First-principles data

ZnAlAsSe in R3m, #160 by r2SCAN -> mass density 4.49 g/cm³, formation energy with respect to competing phases 1 meV per atom, E_coh 3.35 eV per atom
CaCo2Ge2 in I4/mmm, #139 by r2SCAN -> mass density 6.13 g/cm³, formation energy with respect to competing phases -53 meV per atom, E_coh 4.25 eV per atom, Fermi-level density of states 0.29 per eV per atom
PrVO3 in Pnma, #62 by r2SCAN -> mass density 6.67 g/cm³, formation energy with respect to competing phases -104 meV per atom; vs observed: density = 6.759 g/cm³ (perovskite, from unit-cell volume)
CaNiBN in P4/nmm by r2SCAN -> mass density 4.40 g/cm³, formation energy with respect to competing phases -55 meV per atom, Fermi-level density of states 0.12 per eV per atom; vs observed: density = 4.309 g/cm³ (tetragonal, from X-ray cell)